{"compound": "Ta at the Σ7 (321)[-111] symmetric tilt grain boundary in fcc Cu", "system": "one solute atom per 0.96 nm²", "method": "DFT (r2SCAN)", "remark": "not checked against measurements", "energy change on moving the solute from a substitutional site in bulk Cu to its most stable site on either fracture surface [eV]": -0.49}